[vdW-DF3-opt1] Zr5NO2, (110) film, about 10 Å thick (on the ordered crystal's own axes): electron work function = 3.34 eV
[PET-MAD-S 1.6 (machine-learned potential)] In4N2PAs (P1): volume = 20.9 Å^3/atom
[DFT (PBEsol)] mitrofanovite Pt3Te4, Pt-site Fe (next to 3 Pt and 3 Te), 1 in 12: density of states within about 0.4 eV of the Fermi energy = 0.407 states/eV per atom, spin polarization near the Fermi level = -15.66 %, net spin magnetic moment per cell = 2.474 Bohr magnetons, largest atomic spin magnetic moment = 2.430 Bohr magnetons
[HSE06 hybrid DFT] InGaAl4P6 (P3m1), neutral Al vacancy (site 4 of 4), 48-atom cell, from the pure elements (remark: doubtful: it includes the strain energy of another functional's geometry): defect formation energy = 5.58 eV
[PET-OMat-S (machine-learned potential)] SnRuU (P-62m): formation enthalpy = -0.26 eV atom⁻¹
[DFT-LDA] Pd3Se2 (1 0 0) (Cmcm), 7.1 Å film: electron work function = 5.20 eV
[DFT (PBEsol)] Ag2SiTe3 (Cc): formation enthalpy = -0.02 eV atom⁻¹
[HSE03] lutetium stannate (Fd-3m): calculated bandgap energy = 4.12 eV
[HSE06+BSE] zinc germanate (I-42d): R(589 nm) = 10.30 %, refractive index at 589 nm = 1.946 [observed: Zn2GeO4 (R-3): refractive index = 1.769 (at 589 nm, middle principal value)]
[DFT (PBEsol)] Sn2Ge4TeS5 (Pm): theoretical density = 4.805 g/cm3, mean nearest-neighbour distance = 2.489 Å, unit-cell parameter a = 5.793 Å, unit-cell edge length b = 3.801 Å, unit-cell parameter c = 12.88 Å, conventional unit cell angle β = 96.11 °
[HSE06 hybrid DFT] In2Ge2O7 (Fd-3m), B substituting for Ge, 1 in 8: calculated largest Eg near the Fermi energy = 1.275 eV, calculated HOMO-LUMO gap = 0.894 eV, net spin magnetic moment per cell = 1 Bohr magnetons, largest atomic spin magnetic moment = 0.526 Bohr magnetons [observed: undoped In2Ge2O7 (C2/m): band gap = 4.43 eV]
[HSEsol] magnesium hafnate (10-11) (R-3), 17.5 Å film: calculated minimum direct energy gap = 5.451 eV
[r2SCAN meta-GGA] ZnMg2O3 (Ama2), neutral vacant Zn site, 24-atom cell, from the pure elements: defect formation energy = 6.35 eV
[DFT (PBEsol)] double perovskite strontium aluminum niobate, Al-site Pb, 1 in 4: substitution energy = 8.51 eV
[HSE06 hybrid DFT] ThBa2Li2S5 (1 0 0) (C2/m), 12.0 Å film: calculated bandgap energy = 2.89 eV
[BEEF-vdW] ordered ZrSb0.5P0.5 (11-20) (P63/mmc), 5.7 Å film: electron work function = 4.30 eV